Within r2SCAN+D3(BJ)-ATM, a neutral vacancy on the potassium sublattice in Cs2K2HgAs2 (#166) (28-atom host supercell) (remark: doubtful: the moment doesn't fit the electron count, so bands are partly filled on this k-mesh) is found to have a total magnetization of the cell of 0.832 μB and a highest spin magnetic moment among all atomic sites of 0.080 μB.

KLiS (#129) was studied in PET-OMAD-S (machine-learned potential), where its volume equals 21.0 Å^3/atom.

Arsenic substituting for silicon (5-fold site) in Mg5Si3 (#69) (1 in every 12 substituted) was studied in HSE06, where its ΔE_sub equals -1.04 eV.

Within BEEF-vdW, Ti5VRh6(001) surface (#71) (thickness t = 6.0 Å) is found to have a near-Fermi-level density of states (DOS, window half-width ≈ 0.2 eV) of 0.959 states/eV per atom.